DFT results

Within optB88-vdW//r2SCAN+rVV10, dichlorobis(cyclopentadienyl)hafnium adsorbed on a full inhibitor layer of (dimethylamino)trimethylsilane (bound by SiMe3(NMe2) → SiC5H14N* + ½ H2; 2.0 per nm²), less one molecule per cell, on bare W(110) slab (1.48 nm² cell) (remark: not checked against measurements) is found to have a molecular adsorption energy (negative if bound) of -1.70 eV.
Acetic acid adsorbed on a-SiO2 with a surface OH coverage of 4.1 per nm² (1.45 nm² cell) was studied in optB88-vdW//r2SCAN+rVV10 (remark: not checked against measurements; one patch of a glass that a learned potential made; the slab has a lower form), where its molecular adsorption energy (negative if bound) equals -1.18 eV.
Hf(NO3)4 adsorbed on a full inhibitor layer of acetylacetone (enol) (bound by Hacac + NH2* → C5H7O2* + NH3; 3.4 per nm²), less one molecule per cell, on amorphous Si3N4 with 4.3 NH2 and 4.3 NH per nm² (1.16 nm² cell) was studied in HSE06-D3(BJ)//r2SCAN+rVV10 (remark: not checked against measurements; one patch of a glass that a learned potential made; the slab has a lower form), where its molecular adsorption energy (negative if bound) equals -1.45 eV.
Within rev-vdW-DF2//r2SCAN+rVV10, tetrakis(dimethylamido)hafnium adsorbed on a full inhibitor layer of butanoic acid (bound by nPrCOOH → C4H7O2* + ½ H2; 6.3 per nm²) on bare Ru(0001) slab (1.57 nm² cell) (remark: not checked against measurements) is found to have a molecular adsorption energy (negative if bound) of -0.48 eV.
MoOCl4 adsorbed on a full inhibitor layer of butylphosphonic acid (bound by BuPO3H2 + OH* → PC4H10O3* + H2O; 5.4 per nm²) on a-Al2O3 with a surface OH coverage of 7.2 per nm² (1.11 nm² cell) was studied in optB88-vdW//r2SCAN+rVV10 (remark: not checked against measurements; one patch of a glass that a learned potential made; the reference layer relaxed to a lower form; the slab has a lower form), where its molecular adsorption energy (negative if bound) equals -0.68 eV.
Within optB88-vdW//r2SCAN+rVV10, MoCl5 adsorbed on a full inhibitor layer of trichloro(propyl)silane (bound by Si(nPr)Cl3 → SiC3H7* + 3 Cl*; 2.0 per nm²), less one molecule per cell, on bare Mo(110) (1.54 nm² cell) (remark: not checked against measurements; the inhibitors move aside, over an unknown barrier; the reference layer relaxed to a lower form) is found to have a molecular adsorption energy (negative if bound) of -4.82 eV.
(1-ethyl-1,4-cyclohexadiene)(ethylbenzene)ruthenium adsorbed on a full inhibitor layer of pyridine (bound by pyridine → C5H4N* + ½ H2; 4.5 per nm²) on clean TiN(100) (1.78 nm² cell) was studied in rev-vdW-DF2//r2SCAN+rVV10 (remark: not checked against measurements; its electronic state is in doubt), where its molecular adsorption energy (negative if bound) equals -0.53 eV.
Within r2SCAN+rVV10, methoxytrimethylsilane adsorbed on a-HfO2 with a surface OH coverage of 6.7 per nm² (1.19 nm² cell) (remark: not checked against measurements; one patch of a glass that a learned potential made) is found to have a molecular adsorption energy (negative if bound) of -1.28 eV.
Within optB88-vdW//r2SCAN+rVV10, HCOOH adsorbed on bare Cu(111) slab (0.88 nm² cell) (remark: not checked against measurements) is found to have a molecular adsorption energy (negative if bound) of -0.45 eV.